Fe8In2Sn [C2/m] | DFT (r2SCAN) | mass density 8.44 g/cm³ | formation energy with respect to competing phases 113 meV per atom | cohesive energy of the solid 4.01 eV atom⁻¹ | DOS(EF) 0.47 per eV per atom
trigonal radium niobium oxide (Ra5Nb4O15) [P-3m1] | DFT (r2SCAN) | incompressibility 114 GPa
BaRuB [P4/nmm] | DFT (LDA) | mass density 5.60 g/cm³ | formation energy with respect to competing phases 22 meV per atom | DOS(EF) 1.06 per eV per atom
tetragonal barium palladium antimonide (BaPd2Sb2) [P4/nmm], (112) facet | DFT (r2SCAN) | surface formation energy 0.63 J/m2
ilmenite-type ZnGeO3 | an optimally tuned hybrid (PBE-based, with a spin-orbit correction) | calculated smallest vertical gap minus fundamental gap at the optimally tuned hybrid level 0.19 eV
rhombohedral magnesium indium selenide (Mg3In2Se6) [R3] | r2SCAN with independent particles and HSE06's gap, where absorption reaches 1 per μm (remark: 0.37 eV above the gap) | optical absorption edge taken at α = 1 μm⁻¹ 2.37 eV
rhombohedral ordered YSe0.8S0.2 [R-3m] | anisotropic Eliashberg theory in r2SCAN | anisotropic Eliashberg Tc (r2SCAN) 5.8 K
triclinic BiAs2S4 [P1] | strained cells' levels (r2SCAN, without spin-orbit coupling) | electron DP constant 1.5 eV
tetragonal scandium zirconium nitride (ScZr4N4) [I4/m] | DFT (r2SCAN) | ρ(300 K) for 8 nm × 8 nm wire (r2SCAN, SOC-corrected where applicable) 38.2 uOhm cm | Drude relaxation time at 300 K (r2SCAN, with any spin-orbit correction) 8.1 fs | electrical resistivity due to phonon scattering at 77 K in the Ziman approximation, using r2SCAN with any correction for spin-orbit interaction 2.53 uOhm cm | plasma energy ħω_p calculated with r2SCAN, including any SOC shift 4.17 eV | (1/ρ)(dρ/dT) of the phonon-limited resistivity at 300 K in r2SCAN with any SOC correction 0.450 % per K | resistivity anisotropy ρ_max/ρ_min (r2SCAN, with any spin-orbit correction) 1.58
NbMoS4 [P-6m2] | rev-vdW-DF2 | mass density 4.80 g/cm³ | formation energy with respect to competing phases 17 meV per atom | DOS(EF) 0.44 per eV per atom
monoclinic yttrium arsenide (Y6As5) [C2/m] | Meep, on r2SCAN | photomask dense-line image contrast 95.2 % | best focus (BF) difference between two pitches on the photomask 6.7 nm
tetragonal Hf2SiAs3(001) surface [P-4m2] | DFT (r2SCAN) | work function Φ 5.38 eV